Calculated properties

Ga3AlSb4 [R3m] was studied in DFT-LDA (remark: doubtful: the gap is so narrow that the bands may be inverted), where its hole effective mass (harmonic mean over directions) equals 0.048 mₑ.
In experiments on unstrained BN (hexagonal, P63/mmc), the band gap is 6.4 eV (approximate). Within GW (G0W0@PBEsol), h-BN (uniaxial strain ∥ [11-20]: -3%) is found to have a computed E_gap of 5.17 eV.